{"compound": "MgZn2S3", "space_group": "Cc", "system": "(0 1 0) facet, 11.5 Å thick film", "method": "DFT (LDA)", "ionization potential (IP) [eV]": 6.22}
{"compound": "A-type yttrium(III) oxide", "space_group": "P-3m1", "system": "(11-20) facet, 7.3 Å thick film", "method": "HSE06@PBE", "ionization potential (IP) [eV]": 5.56}
{"compound": "ordered Sn0.5Ge0.5S2", "space_group": "P2/m", "system": "free-standing 2D crystal, 1-layer slab", "method": "DFT (LDA)", "ionization potential (IP) [eV]": 6.55}
{"compound": "magnesium monoxide", "space_group": "Fm-3m", "system": "(0 0 1) facet, 6.3 Å thick film", "method": "vdW-DF-cx", "ionization potential (IP) [eV]": 5.07, "experimental value": "MgO (Fm-3m): ionisation energy = 6.7 eV (MIES)"}
{"compound": "alpha-stannous sulfide", "space_group": "Pnma", "system": "free-standing 2D crystal, 1-layer slab", "method": "rev-vdW-DF2", "ionization potential (IP) [eV]": 4.76, "experimental value": "SnS (Pnma): ionisation energy = 4.71 eV (single crystal, 300 K, XPS)"}
{"compound": "SnGeSb2Te5", "space_group": "Cm", "system": "(0 1 0) facet, 6.2 Å thick film", "method": "DFT (r2SCAN)", "ionization potential (IP) [eV]": 4.64}
{"compound": "InGa2Sb3", "space_group": "I-4m2", "system": "(100) surface, 4.4 Å film", "method": "hybrid DFT (HSE06)", "ionization potential (IP) [eV]": 5.15}
{"compound": "GaAlP2", "space_group": "R3m", "system": "(11-20) surface, 5.8 Å film", "method": "RPBE", "ionization potential (IP) [eV]": 5.42}
{"compound": "ordered Hf0.5Zr0.5O2", "space_group": "Pc", "system": "(0 1 0) facet, 15.1 Å thick film", "method": "SCAN", "ionization potential (IP) [eV]": 7.41}
{"compound": "InGaSb2", "space_group": "P3m1", "system": "(11-20) surface, 6.7 Å film", "method": "r²SCAN+rVV10", "ionization potential (IP) [eV]": 5.11}
{"compound": "Al3SbAs2", "space_group": "P3m1", "system": "(11-20) facet, 8.3 Å thick film", "method": "HSE06@PBE", "ionization potential (IP) [eV]": 5.45}
{"compound": "wurtzite indium monoarsenide", "space_group": "P63mc", "system": "(11-20) facet, 6.6 Å thick film", "method": "DFT (PBE)", "ionization potential (IP) [eV]": 5.21, "experimental value": "InAs (F-43m): ionisation energy = 5.3 eV (photoemission threshold)"}